Computed values

Task: estimate the r²SCAN result for zirconium at the coincidence-lattice interface between Mo(110) and the Si-terminated (111) face of cubic 3C-SiC (minimum-energy site, areal solute density 1/0.84 nm⁻², commensurate 6:5 surface cells, θ = 19.5°, ε(SiC) = 2.3%, 0.2%) (remark: an idealized interface, with no sites tried inside the SiC).
Answer: shortest Zr–Mo interatomic distance involving the solute 2.54 Å, shortest Zr–C interatomic distance involving the solute 2.57 Å, shortest Zr–Si interatomic distance involving the solute 2.71 Å, atoms-in-molecules (AIM) charge of the Zr solute atom 1.41 e, local magnetic moment of the Zr solute from Hirshfeld analysis 0.00 μ_B and volume of the Voronoi polyhedron around the Zr solute 18.5 Å³